Crystal; System; Method; Remark; C_Q(⁶⁷Zn) [MHz]
amorphous InGaZnO4 (cooled at 3 K/ps); "Zn atom (bonded to 4 O; 3.25 Å from the defect) at an O vacancy holding one H (charge +1; as H on metal; the missing O was bonded to 2 In and 1 Ga; nearest metals Ga at 1.8 Å, In at 2.0 Å, In at 2.4 Å, Zn at 3.2 Å and Zn at 3.3 Å)"; LAK on r2SCAN geometries; "such values missed their lab check; a learned potential made the glass; the sign means little, as η is near 1"; -16.6